Relaxed structures from a DFT study of the ligand transfer O* + GeF4 → O-GeF3* + F*, which hands F to a top Hf atom (originally bonded to 6 O) on bare monoclinic HfO2(-111)

They can include metastable forms and reference structures, such as a clean host or a free molecule. Learned potentials proposed many of the starting structures, and made any amorphous part.

A slab (F4GeHf36O72), relaxed in r2SCAN+rVV10 with the first 36 atoms held:
113
Lattice="11.8704 0 0 -4.9449 11.0328 0 0 0 25" pbc="T T F"
O 7.925 3.174 6
O 2.319 6.852 6
O -3.286 10.529 6
O 10.59 0.415 6.448
O 4.985 4.093 6.448
O -0.62 7.771 6.448
O 4.385 0.5 6.553
O -1.22 4.177 6.553
O 5.045 7.855 6.553
O 8.164 0.628 6.949
Hf 9.442 2.306 6.904
O 2.559 4.306 6.949
Hf 3.837 5.984 6.904
O -3.046 7.983 6.949
Hf -1.768 9.662 6.904
O 1.771 1.988 7.136
O 8.036 5.665 7.136
O 2.431 9.343 7.136
Hf 3.791 2.556 7.16
Hf -1.815 6.234 7.16
Hf 4.451 9.911 7.16
Hf 6.25 0.095 7.445
Hf 0.579 0.316 7.425
Hf 0.645 3.773 7.445
Hf 6.844 3.994 7.425
Hf 6.91 7.45 7.445
Hf 1.239 7.671 7.425
O 5.826 2.099 7.943
O 0.221 5.776 7.943
O 6.486 9.454 7.943
O -0.571 2.208 8.154
O 5.695 5.886 8.154
O 0.089 9.564 8.154
O 8.513 3.061 8.492
O 2.908 6.738 8.492
O -2.697 10.416 8.492
O 3.735 2.885 9.143
O -1.862 6.568 9.129
O 4.389 10.251 9.127
O 6.628 0.171 9.506
O 1.044 3.865 9.502
O 7.295 7.527 9.489
O 0.224 0.263 9.729
O 6.489 3.941 9.73
O 0.894 7.627 9.733
Hf -0.108 5.695 10.033
Hf 6.136 9.373 10.023
Hf 5.479 2.036 10.068
O -1.398 4.117 10.168
O 4.871 7.784 10.192
O 4.218 0.421 10.252
Hf -0.281 2.253 10.259
Hf 5.977 5.915 10.275
Hf 0.37 9.594 10.294
Hf 8.534 3.535 10.493
Hf 2.93 7.218 10.496
O -1.581 9.017 10.545
Hf -2.684 10.881 10.474
O 9.656 1.676 10.581
O 4.035 5.36 10.576
Hf 8.371 0.093 10.738
Hf -2.837 7.42 10.729
Hf 2.793 3.755 10.781
O 1.766 1.829 11.046
O 8.024 5.51 11.037
O 2.425 9.204 11.077
O 7.231 1.917 11.276
O 1.619 5.619 11.291
O -4.012 9.245 11.263
O -1.07 6.574 11.647
O 5.173 10.231 11.63
O 4.532 2.895 11.69
O -0.223 2.828 12.232
O 5.999 6.4 12.286
O 0.362 9.945 12.345
O 8.846 3.585 12.617
O 3.209 7.275 12.627
O -2.421 10.835 12.564
O 8.042 0.013 12.832
O -3.179 7.336 12.821
O 2.442 3.734 12.858
Hf 1.364 1.806 13.29
Hf 7.666 5.44 13.337
Hf 2.015 5.716 13.35
Hf 2.112 9.151 13.343
Hf -3.655 9.305 13.308
Hf 7.703 2.015 13.362
O 0.229 0.102 13.573
O 6.491 3.744 13.559
Hf -1.13 6.895 13.616
Hf 5.141 10.585 13.593
Hf 4.464 3.243 13.745
O 5.669 1.346 13.828
Hf -1.166 3.509 13.844
O 0.107 5.196 13.826
O 0.894 7.536 13.764
Hf -0.773 10.753 13.795
Hf 5.075 7.135 13.891
O 6.353 8.817 13.859
O 9.667 1.596 14.027
O 3.223 1.645 14.082
O -1.76 8.941 14.219
O 3.871 5.315 14.256
O -2.327 5.367 14.311
O 3.94 9.042 14.323
O 0.35 2.636 14.739
O 6.598 6.253 14.767
O 1.212 10.212 14.874
F 7.562 1.627 15.455
Ge 5.91 0.837 15.686
F 5.133 2.587 15.816
F 4.168 0.179 15.874
F 6.241 0.626 17.344

A slab (F4GeHf36O72), relaxed in r2SCAN+rVV10 with the first 36 atoms held:
113
Lattice="11.8704 0 0 -4.9449 11.0328 0 0 0 25" pbc="T T F"
O 7.925 3.174 6
O 2.319 6.852 6
O -3.286 10.529 6
O 10.59 0.415 6.448
O 4.985 4.093 6.448
O -0.62 7.771 6.448
O 4.385 0.5 6.553
O -1.22 4.177 6.553
O 5.045 7.855 6.553
O 8.164 0.628 6.949
Hf 9.442 2.306 6.904
O 2.559 4.306 6.949
Hf 3.837 5.984 6.904
O -3.046 7.983 6.949
Hf -1.768 9.662 6.904
O 1.771 1.988 7.136
O 8.036 5.665 7.136
O 2.431 9.343 7.136
Hf 3.791 2.556 7.16
Hf -1.815 6.234 7.16
Hf 4.451 9.911 7.16
Hf 6.25 0.095 7.445
Hf 0.579 0.316 7.425
Hf 0.645 3.773 7.445
Hf 6.844 3.994 7.425
Hf 6.91 7.45 7.445
Hf 1.239 7.671 7.425
O 5.826 2.099 7.943
O 0.221 5.776 7.943
O 6.486 9.454 7.943
O -0.571 2.208 8.154
O 5.695 5.886 8.154
O 0.089 9.564 8.154
O 8.513 3.061 8.492
O 2.908 6.738 8.492
O -2.697 10.416 8.492
O 3.736 2.896 9.136
O -1.877 6.543 9.124
O 4.392 10.244 9.133
O 6.637 0.181 9.502
O 1.03 3.848 9.508
O 7.289 7.533 9.488
O 0.229 0.271 9.735
O 6.492 3.936 9.733
O 0.89 7.619 9.727
Hf 5.481 2.029 10.042
Hf -0.106 5.699 10.04
Hf 6.138 9.378 10.033
O 4.22 0.43 10.206
O 4.872 7.788 10.21
Hf -0.298 2.243 10.311
O -1.377 4.101 10.264
Hf 5.985 5.917 10.268
Hf 0.379 9.592 10.27
O 9.628 1.667 10.549
Hf 8.536 3.526 10.5
Hf 2.928 7.205 10.507
O -1.575 9.033 10.531
Hf -2.668 10.872 10.464
O 4.05 5.35 10.568
Hf 8.37 0.073 10.749
Hf -2.843 7.437 10.721
Hf 2.778 3.781 10.757
O 1.784 1.832 11.041
O 8.03 5.504 11.039
O 2.43 9.185 11.049
O 7.222 1.92 11.294
O 1.633 5.598 11.275
O -3.996 9.27 11.265
O -1.086 6.641 11.588
O 5.192 10.264 11.648
O 4.517 2.891 11.661
O 6.009 6.415 12.266
O 0.398 10.035 12.285
O -0.293 2.538 12.365
O 8.857 3.551 12.641
O 3.177 7.229 12.644
O -2.404 10.894 12.572
O -3.182 7.36 12.803
O 3.092 11.023 12.84
O 2.412 3.655 12.853
Hf 1.504 1.667 13.187
Hf 7.647 5.465 13.332
Hf -3.609 9.341 13.327
Hf 7.609 1.981 13.353
Hf 1.984 5.664 13.405
Hf 2.074 9.105 13.352
O -0.015 5.059 13.47
Hf 4.464 3.209 13.646
O 6.491 3.778 13.604
Hf -1.156 6.879 13.562
Hf 5.137 10.574 13.623
O 0.253 0.11 13.718
O 0.855 7.426 13.689
O 6.352 8.826 13.807
O 5.722 1.458 13.878
Hf -1.276 3.514 13.898
Hf 5.064 7.136 13.861
Hf -0.513 10.785 13.882
O 3.947 5.258 14.136
O 3.291 1.587 14.228
O -1.741 8.959 14.202
O 9.489 1.592 14.258
O -2.371 5.387 14.272
O 3.937 9.032 14.314
O 0.558 2.597 14.816
O 6.594 6.289 14.761
O 1.006 9.932 14.778
F 1.47 5.294 15.581
F -0.816 4.136 15.965
Ge 1.016 3.633 16.144
F 2.728 3.277 16.228
F 0.736 3.452 17.81

A slab (F4GeHf36O72), relaxed in r2SCAN+rVV10 with the first 36 atoms held:
113
Lattice="11.8704 0 0 -4.9449 11.0328 0 0 0 25" pbc="T T F"
O 7.925 3.174 6
O 2.319 6.852 6
O -3.286 10.529 6
O 10.59 0.415 6.448
O 4.985 4.093 6.448
O -0.62 7.771 6.448
O 4.385 0.5 6.553
O -1.22 4.177 6.553
O 5.045 7.855 6.553
O 8.164 0.628 6.949
Hf 9.442 2.306 6.904
O 2.559 4.306 6.949
Hf 3.837 5.984 6.904
O -3.046 7.983 6.949
Hf -1.768 9.662 6.904
O 1.771 1.988 7.136
O 8.036 5.665 7.136
O 2.431 9.343 7.136
Hf 3.791 2.556 7.16
Hf -1.815 6.234 7.16
Hf 4.451 9.911 7.16
Hf 6.25 0.095 7.445
Hf 0.579 0.316 7.425
Hf 0.645 3.773 7.445
Hf 6.844 3.994 7.425
Hf 6.91 7.45 7.445
Hf 1.239 7.671 7.425
O 5.826 2.099 7.943
O 0.221 5.776 7.943
O 6.486 9.454 7.943
O -0.571 2.208 8.154
O 5.695 5.886 8.154
O 0.089 9.564 8.154
O 8.513 3.061 8.492
O 2.908 6.738 8.492
O -2.697 10.416 8.492
O 3.733 2.885 9.125
O -1.868 6.562 9.127
O 4.391 10.254 9.137
O 6.645 0.181 9.504
O 1.022 3.858 9.494
O 7.297 7.527 9.497
O 0.222 0.267 9.732
O 6.496 3.932 9.737
O 0.893 7.624 9.731
Hf 5.488 2.02 10.034
Hf -0.119 5.702 10.028
Hf 6.142 9.38 10.031
O 4.218 0.43 10.204
O -1.396 4.109 10.221
O 4.88 7.78 10.192
Hf -0.286 2.243 10.289
Hf 5.979 5.907 10.271
Hf 0.376 9.597 10.273
Hf 8.54 3.519 10.514
Hf 2.938 7.219 10.493
Hf -2.675 10.898 10.492
O 9.643 1.668 10.592
O 4.034 5.347 10.554
O -1.571 9.026 10.559
Hf 2.762 3.757 10.728
Hf -2.838 7.436 10.727
Hf 8.383 0.071 10.776
O 1.757 1.84 11.041
O 8.043 5.496 11.051
O 2.428 9.202 11.068
O 7.213 1.913 11.306
O 1.611 5.593 11.268
O -3.987 9.283 11.263
O 4.498 2.904 11.62
O -1.073 6.586 11.633
O 5.176 10.214 11.648
O -0.263 2.731 12.298
O 6.003 6.355 12.28
O 0.377 10.032 12.283
O 3.231 7.211 12.583
O -2.384 10.92 12.607
O 8.82 3.539 12.699
O 2.42 3.685 12.826
O -3.182 7.373 12.801
O 8.077 0.018 12.903
Hf 1.382 1.779 13.349
Hf 7.683 5.455 13.337
Hf 2.026 5.695 13.314
Hf -3.59 9.356 13.314
Hf 7.532 2.011 13.38
Hf 2.065 9.144 13.352
Hf 4.423 3.215 13.593
O 6.446 3.787 13.625
Hf -1.134 6.965 13.592
O 0.904 7.483 13.645
O 0.23 0.08 13.656
O 5.62 1.461 13.674
Hf 5.168 10.435 13.658
O 0.117 5.2 13.84
O 6.375 8.763 13.796
Hf -1.139 3.615 13.898
Hf 5.066 7.083 13.877
Hf -0.55 10.827 13.858
O 9.622 1.572 14.217
O 3.864 5.274 14.231
O -1.737 8.96 14.222
O 3.244 1.682 14.33
O -2.314 5.457 14.271
O 3.924 8.919 14.298
O 0.338 2.616 14.781
O 6.609 6.251 14.772
O 0.994 9.999 14.763
F 7.633 1.683 15.674
F 5.061 10.898 15.913
Ge 9.399 1.568 15.996
F 9.818 3.322 15.951
F 9.412 1.532 17.691

A slab (F4GeHf36O72), relaxed in r2SCAN+rVV10 with the first 36 atoms held:
113
Lattice="11.8704 0 0 -4.9449 11.0328 0 0 0 25" pbc="T T F"
O 7.925 3.174 6
O 2.319 6.852 6
O -3.286 10.529 6
O 10.59 0.415 6.448
O 4.985 4.093 6.448
O -0.62 7.771 6.448
O 4.385 0.5 6.553
O -1.22 4.177 6.553
O 5.045 7.855 6.553
O 8.164 0.628 6.949
Hf 9.442 2.306 6.904
O 2.559 4.306 6.949
Hf 3.837 5.984 6.904
O -3.046 7.983 6.949
Hf -1.768 9.662 6.904
O 1.771 1.988 7.136
O 8.036 5.665 7.136
O 2.431 9.343 7.136
Hf 3.791 2.556 7.16
Hf -1.815 6.234 7.16
Hf 4.451 9.911 7.16
Hf 6.25 0.095 7.445
Hf 0.579 0.316 7.425
Hf 0.645 3.773 7.445
Hf 6.844 3.994 7.425
Hf 6.91 7.45 7.445
Hf 1.239 7.671 7.425
O 5.826 2.099 7.943
O 0.221 5.776 7.943
O 6.486 9.454 7.943
O -0.571 2.208 8.154
O 5.695 5.886 8.154
O 0.089 9.564 8.154
O 8.513 3.061 8.492
O 2.908 6.738 8.492
O -2.697 10.416 8.492
O 3.75 2.913 9.111
O -1.868 6.589 9.134
O 4.393 10.261 9.139
O 6.643 0.175 9.5
O 1.032 3.862 9.489
O 7.304 7.549 9.503
O 0.229 0.265 9.739
O 6.484 3.942 9.736
O 0.892 7.632 9.731
Hf 5.508 2.013 10.04
Hf -0.126 5.709 10.026
Hf 6.139 9.389 10.052
O 4.207 0.421 10.165
O -1.39 4.11 10.182
O 4.872 7.79 10.172
Hf -0.308 2.256 10.269
Hf 6 5.928 10.286
Hf 0.376 9.606 10.274
Hf 8.518 3.536 10.498
Hf 2.939 7.236 10.499
Hf -2.669 10.851 10.471
O 9.654 1.675 10.568
O 4.061 5.355 10.604
O -1.564 9.025 10.588
Hf 2.788 3.791 10.68
Hf 8.374 0.099 10.78
Hf -2.856 7.433 10.77
O 1.776 1.833 10.998
O 8.045 5.521 11.035
O 2.414 9.206 11.072
O 7.237 1.917 11.28
O 1.619 5.61 11.262
O -3.988 9.281 11.321
O 4.426 2.793 11.6
O -1.082 6.561 11.645
O 5.17 10.242 11.662
O -0.204 2.754 12.304
O 6.064 6.51 12.258
O 0.404 10.142 12.282
O 8.927 3.578 12.572
O 3.237 7.245 12.6
O -2.43 10.956 12.619
O 2.433 3.687 12.786
O 8.016 0.029 12.895
O -3.178 7.361 12.871
Hf 1.569 1.793 13.102
O 6.394 3.866 13.12
Hf 2.015 5.679 13.316
Hf 2.067 9.141 13.338
Hf 7.63 2.091 13.443
Hf 7.683 5.438 13.376
Hf -3.556 9.347 13.427
Hf 4.496 3.274 13.545
Hf -1.104 6.896 13.605
O 0.903 7.45 13.629
O 0.214 0.218 13.698
Hf 5.046 10.548 13.663
Hf -1.289 3.472 13.84
Hf 5.097 7.165 13.846
O 6.381 8.846 13.838
O 5.713 1.563 13.924
O 0.15 5.062 13.889
Hf -0.492 10.858 13.894
O 9.658 1.565 14.067
O -1.618 8.925 14.124
O 3.884 5.268 14.176
O 3.258 1.708 14.264
O -2.275 5.369 14.273
O 3.895 8.988 14.32
O 6.561 6.214 14.769
O 1.004 9.978 14.775
O 0.387 2.393 14.898
F 8.037 3.314 15.011
F -3.383 10.466 15.517
Ge 0.288 0.754 15.561
F 5.722 10.837 15.799
F 0.539 1.053 17.224

A slab (F4GeHf36O72), relaxed in r2SCAN+rVV10 with the first 36 atoms held:
113
Lattice="11.8704 0 0 -4.9449 11.0328 0 0 0 25" pbc="T T F"
O 7.925 3.174 6
O 2.319 6.852 6
O -3.286 10.529 6
O 10.59 0.415 6.448
O 4.985 4.093 6.448
O -0.62 7.771 6.448
O 4.385 0.5 6.553
O -1.22 4.177 6.553
O 5.045 7.855 6.553
O 8.164 0.628 6.949
Hf 9.442 2.306 6.904
O 2.559 4.306 6.949
Hf 3.837 5.984 6.904
O -3.046 7.983 6.949
Hf -1.768 9.662 6.904
O 1.771 1.988 7.136
O 8.036 5.665 7.136
O 2.431 9.343 7.136
Hf 3.791 2.556 7.16
Hf -1.815 6.234 7.16
Hf 4.451 9.911 7.16
Hf 6.25 0.095 7.445
Hf 0.579 0.316 7.425
Hf 0.645 3.773 7.445
Hf 6.844 3.994 7.425
Hf 6.91 7.45 7.445
Hf 1.239 7.671 7.425
O 5.826 2.099 7.943
O 0.221 5.776 7.943
O 6.486 9.454 7.943
O -0.571 2.208 8.154
O 5.695 5.886 8.154
O 0.089 9.564 8.154
O 8.513 3.061 8.492
O 2.908 6.738 8.492
O -2.697 10.416 8.492
O 3.748 2.894 9.123
O -1.877 6.56 9.133
O 4.393 10.244 9.13
O 6.636 0.179 9.499
O 1.028 3.861 9.499
O 7.3 7.538 9.501
O 0.226 0.267 9.747
O 6.496 3.938 9.736
O 0.88 7.614 9.728
Hf 5.491 2.017 10.032
Hf -0.123 5.706 10.031
Hf 6.147 9.385 10.053
O 4.215 0.426 10.213
O -1.387 4.103 10.229
O 4.877 7.785 10.202
Hf -0.302 2.253 10.319
Hf 5.99 5.921 10.27
Hf 0.376 9.594 10.272
Hf 8.541 3.535 10.506
O 4.044 5.351 10.55
Hf 2.934 7.216 10.499
Hf -2.677 10.85 10.473
O 9.634 1.673 10.572
O -1.573 9.022 10.553
Hf 8.382 0.064 10.746
Hf 2.786 3.785 10.702
Hf -2.85 7.441 10.758
O 1.81 1.83 10.987
O 8.033 5.513 11.048
O 2.409 9.181 11.035
O 7.23 1.919 11.283
O 1.614 5.59 11.276
O -3.994 9.284 11.305
O 4.525 2.893 11.634
O -1.085 6.575 11.639
O 5.163 10.242 11.644
O -0.221 2.645 12.341
O 5.987 6.365 12.276
O 0.37 10.042 12.286
O 3.21 7.216 12.605
O -2.453 10.932 12.625
O 8.843 3.581 12.659
O 2.434 3.657 12.796
O -3.205 7.38 12.832
O 3.026 10.979 12.827
Hf 1.541 1.766 13.111
Hf 7.609 1.983 13.321
Hf 7.664 5.466 13.339
Hf 1.998 5.647 13.336
Hf 2.044 9.092 13.337
Hf -3.594 9.341 13.432
Hf 4.495 3.218 13.608
O 6.495 3.775 13.625
Hf -1.129 6.897 13.604
O 0.167 0.18 13.697
O 0.887 7.41 13.656
Hf 5.01 10.527 13.656
O 5.705 1.453 13.84
O 6.334 8.815 13.769
O 0.118 5.047 13.883
Hf 5.068 7.137 13.867
Hf -0.514 10.801 13.893
Hf -1.308 3.511 14.013
O 9.483 1.522 14.062
O -1.65 8.897 14.135
O 3.865 5.243 14.206
O 3.283 1.678 14.269
O -2.345 5.419 14.253
O 3.873 8.966 14.327
O 6.584 6.278 14.767
O 0.989 9.932 14.776
O 0.5 2.328 14.887
F -3.412 10.418 15.501
Ge 0.278 0.732 15.583
F 5.688 10.839 15.781
F 10.111 3.364 15.876
F 0.53 0.974 17.25

A slab (F4GeHf36O72), relaxed in r2SCAN+rVV10 with the first 36 atoms held:
113
Lattice="11.8704 0 0 -4.9449 11.0328 0 0 0 25" pbc="T T F"
O 7.925 3.174 6
O 2.319 6.852 6
O -3.286 10.529 6
O 10.59 0.415 6.448
O 4.985 4.093 6.448
O -0.62 7.771 6.448
O 4.385 0.5 6.553
O -1.22 4.177 6.553
O 5.045 7.855 6.553
O 8.164 0.628 6.949
Hf 9.442 2.306 6.904
O 2.559 4.306 6.949
Hf 3.837 5.984 6.904
O -3.046 7.983 6.949
Hf -1.768 9.662 6.904
O 1.771 1.988 7.136
O 8.036 5.665 7.136
O 2.431 9.343 7.136
Hf 3.791 2.556 7.16
Hf -1.815 6.234 7.16
Hf 4.451 9.911 7.16
Hf 6.25 0.095 7.445
Hf 0.579 0.316 7.425
Hf 0.645 3.773 7.445
Hf 6.844 3.994 7.425
Hf 6.91 7.45 7.445
Hf 1.239 7.671 7.425
O 5.826 2.099 7.943
O 0.221 5.776 7.943
O 6.486 9.454 7.943
O -0.571 2.208 8.154
O 5.695 5.886 8.154
O 0.089 9.564 8.154
O 8.513 3.061 8.492
O 2.908 6.738 8.492
O -2.697 10.416 8.492
O 3.733 2.91 9.136
O -1.856 6.587 9.111
O 4.401 10.277 9.126
O 6.649 0.2 9.502
O 1.033 3.85 9.5
O 7.298 7.528 9.49
O 0.235 0.294 9.726
O 6.496 3.934 9.738
O 0.883 7.63 9.73
Hf 5.478 2.031 10.03
Hf -0.093 5.707 10.033
Hf 6.135 9.381 10.026
O 4.209 0.434 10.136
O -1.398 4.105 10.179
O 4.874 7.781 10.152
Hf -0.294 2.262 10.295
Hf 5.978 5.925 10.278
Hf 0.389 9.609 10.287
Hf 8.543 3.532 10.498
Hf 2.925 7.221 10.502
Hf -2.663 10.906 10.466
O 9.652 1.679 10.625
O 4.057 5.345 10.578
O -1.542 9.035 10.634
Hf -2.838 7.438 10.694
Hf 8.38 0.068 10.759
Hf 2.761 3.802 10.762
O 8.037 5.498 11.046
O 2.432 9.207 11.043
O 1.763 1.852 11.068
O -3.973 9.311 11.22
O 7.22 1.932 11.322
O 1.631 5.602 11.26
O 4.486 2.855 11.649
O -1.165 6.482 11.596
O 5.156 10.189 11.625
O -0.194 2.846 12.32
O 6.039 6.467 12.272
O 0.477 10.272 12.251
O 3.307 7.242 12.57
O -2.347 10.991 12.588
O 8.919 3.531 12.705
O -3.174 7.44 12.763
O 8.084 0.022 12.866
O 2.409 3.722 12.883
O 0.797 7.589 13.088
Hf 1.477 1.756 13.213
Hf 7.663 5.521 13.318
Hf 2.09 9.126 13.349
Hf -3.602 9.399 13.261
O 0.218 0.165 13.377
Hf 7.587 2.004 13.355
Hf 2.087 5.791 13.427
O 6.517 3.804 13.5
Hf -1.126 7.084 13.507
Hf 4.48 3.247 13.603
Hf 5.159 10.468 13.638
Hf -1.175 3.833 13.804
O 6.417 8.815 13.819
O 0.145 5.307 13.926
Hf 5.057 7.125 13.903
Hf -0.498 10.864 13.856
O 5.74 1.516 13.967
O 4.069 5.206 14.09
O -2.317 5.554 14.191
O -1.722 9.033 14.161
O 3.247 1.694 14.31
O 3.967 8.992 14.296
O 9.428 1.402 14.482
O 6.629 6.281 14.771
O 0.961 9.893 14.754
O 0.143 2.426 14.873
F 2.368 6.908 15.059
F 6.003 10.925 15.708
Ge 10.671 1.692 15.759
F 9.948 3.46 15.761
F 10.62 1.684 17.455

A slab (F4GeHf36O72), relaxed in r2SCAN+rVV10 with the first 36 atoms held:
113
Lattice="11.8704 0 0 -4.9449 11.0328 0 0 0 25" pbc="T T F"
O 7.925 3.174 6
O 2.319 6.852 6
O -3.286 10.529 6
O 10.59 0.415 6.448
O 4.985 4.093 6.448
O -0.62 7.771 6.448
O 4.385 0.5 6.553
O -1.22 4.177 6.553
O 5.045 7.855 6.553
O 8.164 0.628 6.949
Hf 9.442 2.306 6.904
O 2.559 4.306 6.949
Hf 3.837 5.984 6.904
O -3.046 7.983 6.949
Hf -1.768 9.662 6.904
O 1.771 1.988 7.136
O 8.036 5.665 7.136
O 2.431 9.343 7.136
Hf 3.791 2.556 7.16
Hf -1.815 6.234 7.16
Hf 4.451 9.911 7.16
Hf 6.25 0.095 7.445
Hf 0.579 0.316 7.425
Hf 0.645 3.773 7.445
Hf 6.844 3.994 7.425
Hf 6.91 7.45 7.445
Hf 1.239 7.671 7.425
O 5.826 2.099 7.943
O 0.221 5.776 7.943
O 6.486 9.454 7.943
O -0.571 2.208 8.154
O 5.695 5.886 8.154
O 0.089 9.564 8.154
O 8.513 3.061 8.492
O 2.908 6.738 8.492
O -2.697 10.416 8.492
O 3.748 2.894 9.123
O -1.877 6.56 9.133
O 4.393 10.244 9.13
O 6.636 0.18 9.499
O 1.029 3.861 9.499
O 7.3 7.538 9.501
O 0.226 0.267 9.747
O 6.496 3.938 9.736
O 0.88 7.614 9.728
Hf 5.491 2.017 10.032
Hf -0.123 5.706 10.031
Hf 6.147 9.385 10.053
O 4.215 0.426 10.213
O -1.386 4.103 10.229
O 4.877 7.785 10.202
Hf -0.302 2.253 10.319
Hf 5.99 5.921 10.27
Hf 0.376 9.594 10.272
Hf 8.541 3.535 10.506
O 4.044 5.351 10.55
Hf 2.934 7.216 10.499
Hf -2.677 10.849 10.473
O 9.634 1.673 10.572
O -1.573 9.022 10.553
Hf 8.381 0.064 10.746
Hf 2.786 3.785 10.702
Hf -2.85 7.441 10.758
O 1.81 1.83 10.987
O 8.033 5.513 11.048
O 2.409 9.181 11.034
O 7.23 1.919 11.283
O 1.614 5.59 11.275
O -3.994 9.284 11.304
O 4.525 2.893 11.634
O -1.085 6.576 11.639
O 5.162 10.242 11.644
O -0.221 2.646 12.341
O 5.986 6.365 12.277
O 0.37 10.042 12.286
O 3.21 7.216 12.604
O -2.453 10.932 12.626
O 8.843 3.58 12.659
O 2.434 3.657 12.796
O -3.205 7.38 12.832
O 3.026 10.979 12.827
Hf 1.541 1.766 13.111
Hf 7.61 1.983 13.322
Hf 7.663 5.467 13.34
Hf 1.998 5.647 13.336
Hf 2.043 9.092 13.338
Hf -3.594 9.341 13.432
Hf 4.495 3.218 13.608
O 6.495 3.775 13.625
Hf -1.129 6.897 13.605
O 0.166 0.18 13.697
O 0.888 7.41 13.656
Hf 5.01 10.527 13.656
O 5.705 1.452 13.84
O 6.334 8.815 13.769
O 0.118 5.047 13.883
Hf 5.067 7.136 13.868
Hf -0.515 10.801 13.893
Hf -1.308 3.512 14.013
O 9.483 1.522 14.062
O -1.65 8.896 14.135
O 3.865 5.243 14.207
O 3.284 1.678 14.269
O -2.345 5.42 14.254
O 3.873 8.965 14.327
O 6.584 6.278 14.767
O 0.989 9.932 14.776
O 0.5 2.328 14.887
F -3.412 10.415 15.499
Ge 0.278 0.731 15.581
F 5.688 10.838 15.781
F 10.111 3.364 15.876
F 0.533 0.97 17.248
